* α-cristobalite SiO2(101) with 4.9 single silanols per nm², reaction O-H* + TiF4 → O-TiF3* + HF (first ligand exchange), 1.63 nm² cell: transition-state theory on rev-vdW-DF2//r2SCAN+rVV10 (remark: r2SCAN+rVV10 missed its lab check on barriers; the products lie above the transition state) log10 reaction rate (s⁻¹ per free site, from the gas, 1 Torr, 100 °C) 1.2, log10 reaction rate (s⁻¹ per free site, from the gas, 1 Torr, 200 °C) 0.9, log10 reaction rate (s⁻¹ per free site, from the gas, 1 Torr, 300 °C) 0.8, log10 reaction rate (s⁻¹ per free site, from the gas, 1 Torr, 400 °C) 0.7, log10 surface reaction rate constant (s⁻¹, from the adsorbed state, 100 °C) 3.6, log10 surface reaction rate constant (s⁻¹, from the adsorbed state, 200 °C) 5.3
* H-terminated Si(111) with one H per top-layer Si atom, etch step (*Si)SiF3 + H2O(g) → *SiH + SiF3(OH)(g) (H2O breaking the last Si-Si back bond), A = 1.15 nm² per surface cell: transition-state theory on RPBE//r2SCAN+rVV10 (remark: r2SCAN+rVV10 missed its lab check on barriers) log10 of the rate per empty site in s⁻¹ for gas-phase reactant at 1 Torr crossing the barrier at 25 °C -24.8, log10 of the rate per empty site in s⁻¹ for gas-phase reactant at 1 Torr crossing the barrier at 250 °C -13.2, log10 of the rate per empty site in s⁻¹ for gas-phase reactant at 1 Torr crossing the barrier at 600 °C -6.8
* chlorine-passivated Si0.5Ge0.5(100)-2×1 surface with a single Cl bonded to every dimer atom, etch step (*Ge)(*Si)(*SiCl)GeCl + Cl2(g) → (*Si)(*SiCl)GeCl2 + *GeCl (Cl2 breaking the Ge-Ge back bond), at the Ge that starts bonded to Cl at 2.16, Si at 2.40, Si at 2.47 and Ge at 2.44 Å, whose 2.44 Å bond breaks, 1.22 nm² cell: transition-state theory on RPBE//r2SCAN+rVV10 (remark: r2SCAN+rVV10 missed its lab check on barriers; a lower path may exist; one random arrangement of the alloy) log10 reaction rate (s⁻¹ per free site, from gas, 1 Torr, 25 °C) -32.8, log10 reaction rate (s⁻¹ per free site, from gas, 1 Torr, 250 °C) -17.9, log10 reaction rate (s⁻¹ per free site, from gas, 1 Torr, 600 °C) -9.8